According to CCSD(T)//ωB97X-D3(BJ), the gas-phase dissociative ionization e⁻ + ZrCl2(OMe)2 → ZrCl(OMe)2⁺ + Cl + 2 e⁻ (remark: not checked against measurements) has a thermochemical onset at 0 K of 11.58 eV.
According to HISS, a-La2O3/a-HfO2 interface with a nearby oxygen vacancy (1.3 Å deep in the a-HfO2 layer measured from interface 1, bonded to 3 Hf and 1 La) (remark: one site in one model; not converged with the cell's size; the same calculation in HSE06 missed its lab check) has a U_eff = E(q+1) + E(q−1) − 2E(q) at q = -1 of 0.05 eV.
At the RPBE + harmonic transition-state theory on rescaled r2SCAN geometries and vibrations level, Ar_i diffusion in Ni3Si (Pm-3m) (host Si pushed off its site and replaced by Ar in the relaxed initial state) (remark: not checked against measurements; the lowest interstitial has a host atom off its site, which may take a high barrier to reach; in the undisturbed crystal it would dissolve less, bind to vacancies more strongly and perhaps move faster; the small cell strains the interstitial, raising its energy; the small cell strains the saddle, raising its energy; most of the impurity would be trapped at vacancies, so a measured diffusivity would be lower; reaching this path from the most stable site may cost more) shows a log₁₀[D(100 °C)/(m² s⁻¹)] of -17.5, a log₁₀[D(400 °C)/(m² s⁻¹)] of -13.4, a log₁₀[D(800 °C)/(m² s⁻¹)] of -11.5, an Arrhenius activation energy Ea of diffusion at 400 °C of 0.68 eV and a log₁₀[D₀/(m² s⁻¹)] at 400 °C of -8.4.
According to r²SCAN, interstitial Nb in TaSi2 (P6222) has a partial charge on niobium from Bader analysis of 0.45 e, a μ(Nb) of 0 μ_B, a relaxation volume of 23.6 Å^3, a minimum Nb-Si distance of 2.36 angstrom and a minimum Nb-Ta distance of 2.59 angstrom.
At the r2SCAN ΔSCF on r2SCAN+rVV10 geometries level, a Cl atom (bonded to 3 Pd of the surface; one of 2 alike) of reacted Cl2 (split into 2 × Cl (on Pd)) on clean (111) surface of palladium (0.95 nm⁻² coverage) (remark: not checked against measurements; other products may be lower) shows a Cl 2p3/2 XPS BE shift (ref. Cl bonded to Cl in Cl2 gas, adsorbate-free surface WF added) of -4.63 eV, a Cl 2p3/2 XPS shift, initial-state part (ref. Cl bonded to Cl in Cl2 gas, Φ of adsorbate-free surface added) of -0.55 eV and a screening contribution to the Cl 2p3/2 binding energy shift vs. Cl bonded to Cl in gaseous Cl2 (adsorbate-free surface work function added) of -4.08 eV.
At the HISS level, Cl_i in a-In-Ga-O (In:Ga = 1:1) (relative to ½Cl2 with EF at the conduction band minimum, for a site whose q = -1 configuration is chloride, Cl bridging two In atoms at 2.46 and 2.66 Å) (remark: a learned potential made the glass; not checked against measurements; one site in one model) shows a formation energy at charge -1 of -0.59 eV.
According to HSE06 on r2SCAN geometries, an In atom (bonded to 5 O; 3.96 Å from the defect) at an O vacancy holding two H (charge 0; as two H on metals; the missing O was bonded to 3 In; nearest metals In at 1.8 Å, In at 2.2 Å, In at 2.3 Å, In at 3.1 Å and In at 3.3 Å) in a-In-Zn-O (cation ratio In:Zn = 5:1) (remark: such values missed their lab check, which had only other elements; a learned potential made the glass; includes a lasting rearrangement of the glass) has a ¹¹⁵In C_Q of -164 MHz.
According to LC-ωPBE-D3(BJ)/SMD//B3LYP-D4, acidic H3O⁺-promoted hydrolysis of Ge(OH)3-GeH3 in water breaking the Ge-Ge bond (cluster model of Ge) (3 added explicit waters, c(etchant) = 1 mol/L, direct no-adduct path instead of the lowest path located) (remark: this method missed its lab check; probably too high, as the hydronium must stay beside the bond; ωB97M-V's barriers for Ge and SiGe are far above those from measured etch rates) has an activation free energy at 25 °C (largest rise from the reactants or any earlier minimum) of 222.4 kJ/mol.
At the GGA-PBEsol level, Zr diffusion along the coincidence interface of Cu(111) with C-terminated 3C-SiC(-1-1-1) (13:9 supercell match, relative rotation 13.9°, with the strain (-1.4% and -1.4%) applied to SiC) (remark: the same calculation in r2SCAN missed its lab check; an idealized interface) shows a relative energy of substitutional Zr, referenced to the most stable Zr state there of 0.00 eV and a ΔE(Zr_Cu–V_Cu) vs. the lowest-energy Zr configuration there of 0.20 eV.
According to r2SCAN with HSE06 band edges, a nickel atom occupying a silicon lattice site in zircon-type HfSiO4 (atoms exchanged with reservoirs of the pure elements) (remark: not checked against measurements) has a midgap formation energy of 6.95 eV and an energetically most favorable charge state, Fermi level halfway between VBM and CBM of -1 e.
According to r2SCAN on HSE06 geometries, a carbon atom occupying an oxygen lattice site paired with a silicon atom occupying a zirconium lattice site in monoclinic ZrO2 (P2_1/c) (charge +3, spin 1/2, on the O site with 3 Zr at a mean 2.09 Å, about C1 symmetry, nucleus: Zr with 7 O at 2.05 to 2.46 Å, 3.21 Å from the atom with the most spin) (remark: the isotropic part is numerically unsure by about 3 MHz; the isotropic part lacks core polarization; in a test radical the isotropic part was over 25% off the all-electron value) has an isotropic hyperfine parameter a for zirconium-91 of -24.0 MHz.
At the r2SCAN+rVV10//rev-vdW-DF2 level, AlI3 adsorbed on Al-terminated θ-CuAl2(001) precovered with 2.2 Me-amd per nm² (1.83 nm² cell, Me-amd: N,N'-dimethylacetamidinate) (remark: the same calculation in rev-vdW-DF2 missed its lab check on clean surfaces; the layer rearranges into a higher form than its reference, and a lower one may exist; the layer has a lower arrangement that the search missed) shows an E_ads (negative if bound) of -2.58 eV.